Simulation summary

InSbSe3 in R3m, 2D slab, 2L
functional: LDA
remark: doubtful
valence band maximum below the vacuum level: 5.9 eV

SnGe2Te3(010) surface in Cm, d_slab = 4.3 Å
functional: HSE06@PBE
valence band maximum below the vacuum level: 4.9 eV

indium gallium selenide InGaSe2, 2D slab
functional: GGA-PBEsol
valence band maximum below the vacuum level: 5.4 eV

Bi2Sb2S3Te3, sheet
functional: RPBE+D3
valence band maximum below the vacuum level: 5.3 eV

Pb3ICl5, sheet
functional: GGA-PBEsol
remark: doubtful
valence band maximum below the vacuum level: 6.9 eV

SnGeSb4Te8 in P2/m, 2D slab, 1-layer slab
functional: HSE06@PBE
valence band maximum below the vacuum level: 4.9 eV

indium gallium arsenide InGaAs2 in P3m1, (11-20) face, d_slab = 8.3 Å
functional: GGA-PBE
valence band maximum below the vacuum level: 5.1 eV

ZrSn2S6, neutral S vacancy (next to 2 Sn and 1 Zr) in a sheet, 27-atom cell
functional: GGA-PBE
remark: doubtful
valence band maximum below the vacuum level: 6.0 eV